Computed values

crystal & case & theory & remark & result \\
\hline
a-InGaO (In:Ga = 1:2) & 10 non-hydroxyl O atoms (those within 4 Å of the defect) at interstitial H (charge -1; as a hydroxyl; nearest metals Ga at 2.5 Å, In at 2.6 Å, Ga at 2.8 Å, In at 2.9 Å and Ga at 2.9 Å) & r2SCAN & not checked against measurements; a learned potential made the glass; metals trap two of the electrons, and in HSE06 such forms are almost never as stable as charge +1; includes a lasting rearrangement of the glass; without the cell's charged background, about 0.2 eV higher per unit of positive charge & average initial-state O 1s BE shift vs. the same atoms in the defect-free cell 0.21 eV \\
amorphous Ga2O3 & O atom (bonded to 3 Ga; 3.54 Å from the defect) at interstitial H (charge -1; as a hydroxyl; nearest metals Ga at 2.5 Å, Ga at 2.5 Å, Ga at 2.7 Å, Ga at 3.2 Å and Ga at 3.2 Å) & r2SCAN & not checked against measurements; a learned potential made the glass; metals trap two of the electrons; without the cell's charged background, about 0.2 eV higher per unit of positive charge; with the core hole its sign may differ & ΔEB(O 1s, initial state) with respect to the pristine-film O average 0.01 eV; O 1s binding energy shift in the initial-state approximation, relative to the same atom without the defect 0.02 eV \\